Simulation summary

Formula	System	Functional	Remark	Lower limit of log10(uptake rate on Si3N4 / uptake rate on SiO2) at 150 °C	Upper limit of lg(R_Si3N4/R_SiO2) at T = 150 °C
a-Si3N4 with 4.3×10¹⁴ cm⁻² NH2 and 4.3×10¹⁴ cm⁻² NH versus a-SiO2 with 4.1×10¹⁴ cm⁻² OH	initial uptake of dichlorobis(cyclopentadienyl)hafnium with no inhibitor, precursor pressure of 10 Pa	transition-state theory on HSE06-D3(BJ)//r2SCAN+rVV10 (no better than guessing on published processes)	r2SCAN+rVV10 missed its lab check on sticking probabilities; first steps on ideal surfaces, not a film's selectivity; one patch of a glass that a learned potential made; the limits are for a further step that takes 1 s or no time; the reference surface relaxed to a lower form; the slab has a lower form; this approach missed its lab check on selectivity; uptake on SiO2 may be too low	-6.1	-4.3